r2SCAN predicts that an O atom (bonded to 3 In and 1 Zn; 3.33 Å from the defect) at interstitial H (charge -1; as a hydroxyl; nearest metals Zn at 2.5 Å, Ga at 2.7 Å, Zn at 2.7 Å, In at 2.8 Å and Zn at 2.8 Å) in amorphous InGaZnO4 (remark: not checked against measurements; a learned potential made the glass; metals trap two of the electrons, and in HSE06 such forms are almost never as stable as charge +1; includes a lasting rearrangement of the glass; without the cell's charged background, about 0.2 eV higher per unit of positive charge; with the core hole its sign may differ) has an O 1s binding energy shift in the initial-state approximation, relative to the O mean in the pristine film of -0.12 eV and an O 1s BE shift (initial state only, same atom, defective minus pristine) of -0.01 eV.
optB88-vdW//r2SCAN+rVV10 gives the reaction O-H* + HfCl4 → O-HfCl3* + HCl at a full inhibitor layer of trimethoxy(propyl)silane (bound by Si(nPr)(OMe)3 + H* → SiC5H13O2* + CH4O; 2.8 per nm²) on a-SiO2 (4.1 OH/nm²) (slab cell with a surface area of 1.45 nm²) (remark: not checked against measurements; an unconfirmed saddle; one patch of a glass that a learned potential made; the slab has a lower form) a saddle-point energy relative to the isolated reactants of 0.13 eV, an energy barrier with respect to the adsorbed state of 1.14 eV and an E_TS(inhibited) − E_TS(uninhibited), each at its best site of 0.83 eV.